Simulation summary

According to transition-state theory with Eckart tunneling on ωB97M-V//ωB97X-D3(BJ) (ωB97X-V for some structures), the gas-phase ligand exchange Ru(acac)2(CO)2 + SiH2Cl2 → Ru(acac)Cl(CO)2 + SiH2ClOC(CH3)(CHC(CH3)(O)) (acac: acetylacetonate) (remark: not checked against measurements) has a log10 of the per-collision reaction probability at 100 °C in the high-pressure limit of -16.9, a log10 of the per-collision reaction probability at 200 °C in the high-pressure limit of -14.7, a log10 of the per-collision reaction probability at 300 °C in the high-pressure limit of -13.2 and a log10 of the per-collision reaction probability at 400 °C in the high-pressure limit of -12.1.
At the r²SCAN level, an O atom (bonded to 1 In and 2 Ga; 3.58 Å from the defect) at an O vacancy holding two H (charge 0; as two H on metals; the missing O was bonded to 2 In and 2 Zn; nearest metals Zn at 1.8 Å, Zn at 2.0 Å, In at 2.2 Å, Ga at 3.4 Å and Ga at 3.5 Å) in amorphous InGaZnO₄ generated with a cooling rate of 270 K/ps (remark: such values missed their lab check; a learned potential made the glass; includes a lasting rearrangement of the glass) shows a ¹⁷O quadrupolar coupling constant C_Q of 4.28 MHz and an EFG tensor asymmetry of 0.33.
According to r2SCAN+rVV10, single Y adatom on a free-standing pristine 1T-TiS₂ monolayer (at the transition state for crossing the sheet) has an energy required to deform the sheet of 5.37 eV.
According to rev-vdW-DF2, the band of the umbrella of CH3 bonded to Si (mixed with the rock of CH3 bonded to N; 2 modes per cell) at the reacting site after the step O-H* + SiMe2(NMe2)2 → O-SiMe2(NMe2)* + HNMe2 on α-cristobalite SiO₂(101) with a single-silanol density of 4.9 nm⁻² (in-plane cell area of 1.6 nm²) (remark: such values missed their lab check in r2SCAN+rVV10; the product may have lower forms) has a harmonic vibrational frequency (intensity-weighted average) of 1242 cm-1.
According to harmonic transition-state theory on rev-vdW-DF2, the surface reaction MoO₂Br(ads) → MoOBr(ads) + O(ads) on the Mo/N-terminated (001) plane of β-Mo₂N (remark: this method missed its lab check on barriers) has a log10 of the forward rate constant in s⁻¹ at 200 °C of 2.1, a log10 of the forward rate constant in s⁻¹ at 300 °C of 4.0, a log10 of the forward rate constant in s⁻¹ at 400 °C of 5.4 and a lg(k_rev/s⁻¹) at 300 °C, site-normalised, unit coverages of 5.9.
At the LAK on r2SCAN geometries level, a Zn atom (bonded to 5 O at 1.92 to 2.25 Å) in non-crystalline In–Ga–Zn oxide with [In]:[Ga]:[Zn] = 4:2:3 (undefected host, quenched structure no. 6) (remark: such values missed their lab check; a learned potential made the glass) shows an electric quadrupole interaction constant C_Q(⁶⁷Zn) of -17.0 MHz.
At the RPBE//r2SCAN+rVV10 level, the reaction Cu* + 2 Cl* + C2H6(g) → Cu vacancy + CuCl(C2H5)(g) + HCl(g) at a top Cu atom (originally bonded to 4 Cl) on (001) CuCl₂ surface (surface area of 1.67 nm² per cell) (remark: r2SCAN+rVV10 missed its lab check on which materials etch; a lower magnetic state may exist; its electronic state is in doubt) shows an energy of the overall reaction per atom removed of 2.58 eV.
At the HSE level, interstitial H near the interface of amorphous Al2O3 on amorphous In3GaZn2O8 (3.2 Å into the amorphous Al2O3 from interface 1, bonded to 1 O at charge +1, bonded to 3 Al at charge -1) (remark: one site in one model) shows a total spin magnetic moment (q = 0) of 1 Bohr magnetons, a q_IAO(H), charge state 0 of 0.08 e and a max. Hirshfeld spin per atom (H, q = 0) of 0.54 Bohr magnetons.
According to HSE, m-ZrO₂ (012) twin boundary (remark: not checked against measurements; a lower structure may exist; may depend on the cell's size) has a W_sep of 1.72 J m⁻².
At the rev-vdW-DF2 level, the reaction AlCpCl* → AlCl* + (Cp)* on Al-terminated γ-TiAl(110) (remark: this method missed its lab check; the saddle has no imaginary mode on a rigid slab) shows an activation energy (E_a) relative to the adsorbed reactant state of 0.42 eV.
At the RPBE on r2SCAN geometries level, the γ-line for a rigid shift of 1/3[1̄21̄0] on the (101̄0) plane of Ti (P6₃/mmc) (biaxially stretched by 2% in the plane) (remark: not checked against measurements) shows an unstable stacking energy, atoms relaxed laterally as well as along the fault normal of 345 mJ/m².
At the r2SCAN+rVV10//rev-vdW-DF2 level, Cp adsorbed on Ir(111) precovered with 5.8 O per nm² (in-plane cell area 1.03 nm²) (remark: the same calculation in rev-vdW-DF2 missed its lab check on clean surfaces) shows a formation energy referenced to gas-phase CH₄ and H₂ of 4.34 eV and a weakening of adsorption relative to the clean surface (positive if weaker) of 0.29 eV.